[r2SCAN+rVV10] Li2MgTiO4 [I-4m2], (101) surface: surface energy per unit area = 1.13 J m⁻²
[HSE06] HfNa3O12Si3Ta [Cc]: net magnetization = 0.00 Bohr magnetons per atom
[r2SCAN+rVV10, with independent particles] La3Mg7In4 [C2/m]: optical constant k of the film at 193 nm = 1.87, film refractive index at 193 nm = 0.55, layer thickness d (OD = 3, λ = 193 nm) = 63 nm
[G0W0 with spin-orbit coupling] CsMgScS3 [Cmcm]: calculated energy gap = 4.13 eV
[r2SCAN] ThCoC2 [Amm2]: calculated density = 9.96 g/cm³, E_compound − E_competing phases = -35 meV/atom, cohesive energy Ec = 6.80 eV/atom, DOS at EF = 0.48 per eV per atom
[r2SCAN+rVV10] Bi2In2Se5 [R3m]: heat of formation = -0.53 eV/atom
[r2SCAN] InP3O9 [Cc]: net magnetization = 0.00 Bohr magnetons per atom
[r2SCAN] pyrochlore bismuth ruthenium oxide: heat of formation = -1.23 eV/atom
[HSE06] Cd3O4Sr [Cmmm]: calculated Eg^dir = 1.43 eV
[r2SCAN] ordered Sn0.5Ge0.5O2 [Cmmm], (010) surface: VBM depth below vacuum = 7.61 eV
[r2SCAN] CuRuSc2 [P4/mmm]: spin polarization of the current (negative for minority spin) = 0.00 %, ħω_p (minimum over directions) = 4.58 eV, largest plasma energy ħω_p along any direction = 6.15 eV, ρ0λ = 10.2 10⁻¹⁶ Ω m², ρλ along the best axis = 8.2 10⁻¹⁶ Ω m², resistivity × electron MFP, worst axis = 11.6 10⁻¹⁶ Ω m²
[anisotropic Eliashberg theory in r2SCAN] ZrTi3N4 [R-3m]: anisotropic Eliashberg Tc (r2SCAN) = 12.3 K